First-principles data

compound  symmetry  case  method  remark  result
gas-phase reaction WOI2 → WI2 + O  -  -  r2SCAN+rVV10//PBE0-D3(BJ)  not checked against measurements  enthalpy of reaction at 298 K 746.4 kJ mol⁻¹
Ta substituting for Al at the Σ5 (210)[001] symmetric tilt grain boundary in L12 Al3Sc  -  0.89 solute atoms per nm²  LAK + Landauer transport  the same calculation in r2SCAN missed its lab check on pure metals' clean boundaries; may not be converged  added area-specific resistance vs. the undoped boundary 0.59 fΩ m²; RA product 2.15 fΩ m²; average probability of electron reflection 55.3 %; conductance per area from the Landauer formula 0.2570 ×10¹⁵ S/m²
MoSi2  I4/mmm  Ni migration by the vacancy mechanism, on Mo's site, paired with a vacancy of Mo  PBEsol on r2SCAN geometries  not checked against measurements; an upper bound; activation energies built on it missed their lab check  migration barrier within the (001) plane 6.06 eV; upper-bound activation energy for migration in three dimensions 6.29 eV; highest transition-state energy among the impurity hops, referenced to the ground-state impurity–vacancy complex 2.86 eV
β-Si$_{3}$N$_{4}$(0001) surface terminated with 6.0 NH$_{2}$ and 6.0 NH per nm²  -  band of the symmetric N-H stretch of NH2 bonded to Si (2 modes per cell) at the reacting site after the step N-H* + Hf(NEtMe)4 → N-Hf(NEtMe)3* + HNEtMe, 1.5 nm² per periodic cell  rev-vdW-DF2  not checked against measurements; the product may have lower forms  infrared intensity per cell for polarization perpendicular to the surface 6.7 km/mol
otherwise H-covered Si0.25Ge0.75(001)-2×1  -  reaction SiHCl3(g) → SiHCl2* + Cl* (dissociative adsorption) at the two atoms of one dimer (bare Si and bare Si), 2.51 nm² cell  r2SCAN+rVV10  one random arrangement of the alloy  TS distance between the two Si atoms that become bonded 3.10 Å; TS distance between the Cl and Si atoms that become bonded 2.43 Å; TS bond length of the Si–Cl bond that is cleaved 2.16 Å; lower limit of the transition-state imaginary frequency 102 cm⁻¹
the gas-phase dissociation SnCl3(NiPr2) → SnCl3 + NiPr2  -  -  ωB97M-V//ωB97X-D3(BJ)  not checked against measurements  dissociation energy at 0 K 2.55 eV
the gas-phase dissociation Rh(Me-amd)(C2H4)2 → Rh(C2H4)2 + Me-amd  -  Me-amd: N,N'-dimethylacetamidinato  ωB97M-V//ωB97X-D3(BJ)  not checked against measurements  dissociation energy at 0 K 3.15 eV
a Si dangling bond (backed by three O) near the interface of SiO2 on the polar faces of 4H-SiC  -  4.6 Å into the amorphous SiO2 from interface 1, the Si face, (0001), of 4H-SiC against SiO2, total charge 0, reaction: Si-Cl + H2O → Si-OH + HCl  RPBE  one path at one site in one model; an end point may not be fully relaxed; a higher saddle may be missing; not checked against measurements  relative energy of the transition structure (zero: neutral passivated defect alone + gaseous H$_{2}$O) 1.56 eV
amorphous mixed oxide of indium, gallium and zinc in the atomic proportions 1:3:2  -  O atom (bonded to 1 Ga and 3 Zn; 2.90 Å from the defect) at interstitial H (charge +1; as a hydroxyl; nearest metals Zn at 2.4 Å, In at 2.4 Å, Zn at 2.5 Å, Zn at 2.7 Å and Zn at 2.7 Å)  HSE06 on r2SCAN geometries  such values missed their lab check; a learned potential made the glass  nuclear quadrupole coupling constant C_Q of ¹⁷O -3.19 MHz
a-HfO$_{2}$ with a surface OH coverage of 6.7 per nm²  -  trimethylindium adsorbed, in-plane cell area 1.19 nm²  r2SCAN+rVV10  one patch of a glass that a learned potential made  μ$_{cell}$(after adsorption) − μ$_{cell}$(before adsorption), positive for the positive end outward -0.33 e Å; ΔZPE for adsorption 0.05 eV; ΔS$_{ads}$^harm at 250 °C, 1 bar -196 J/(mol K)
P2O5-SiO2 glass with an atomic ratio Si:P of 8:1 (model composition Si$_{32}$P$_{4}$O$_{74}$)  -  one triplet O2 molecule, bottleneck of one supercell, Si9P1O10 ring, centered 2.18 Å from the nearest atom of the pristine host, shortest guest–host distance 2.55 Å for O···O  PBE0-D3(BJ) on r2SCAN+rVV10 geometries  not checked against measurements; the glass is a bond-switching model; the search can miss sites where the gas takes an electron or reacts  activation energy for permeation, from the gas phase to the top of the easiest path through the glass 0.77 eV; diffusion energy barrier ΔE$_{diff}$ (top of the easiest pathway through the glass, with the lowest-energy site as zero) 0.95 eV
the gas-phase ion-pair formation e⁻ + nHexNH2 → CH3CH2CH2CH2CH2CHNH2⁺ + H⁻ + e⁻  -  parent molecule: hexylamine  B2GP-PLYP-D3(BJ)//ωB97X-D3(BJ)  not checked against measurements  0 K thermochemical limit for the reaction 8.75 eV
TiNBr adsorbate on the N/Ti-terminated TiN(100) facet  -  -  rev-vdW-DF2  this method missed its lab check  formation energy ΔE$_{f}$ with respect to solid titanium and gaseous HBr, NH$_{3}$ and H$_{2}$ -1.77 eV
polar orthorhombic (Pca21) ZrO2 with Gd on 12.5% of the cation sites, Ge on 6.25% of the cation sites and compensating vacancies on 3.12% of the O sites  -  stress-free, one quasi-random Zr26Gd4Ge2O62 cell, single domain, axis 1 the long one and 3 along the polarization as counted from fluorite  PBEsol  not checked against measurements; the polar phase is strongly distorted  d31 7.7 pm/V; d32 -2.9 pm/V; d15 2.3 pm/V; d24 15.0 pm/V
B-substituted wurtzite Al$_{0.67}$Sc$_{0.33}$N (16.7% cation-site substitution)  -  (0001) film, +3% epitaxial strain, one Al$_{24}$Sc$_{16}$B$_{8}$N$_{48}$ SQS supercell  LDA  not checked against measurements  a 3.295 Å; lattice parameter c 4.586 Å
interstitial hydrogen in amorphous InGaZnO$_{4}$ quenched at 3 K/ps  -  E$_{F}$ at the CBM, referenced to ½H$_{2}$  HSE06  a learned potential made the glass; not checked against measurements  std. dev. over samples of E$_{f}$ at the most stable site, charge +1 0.15 eV; standard deviation across samples of the formation energy at the most stable site in charge state -1 (hydride only for charge -1) 0.13 eV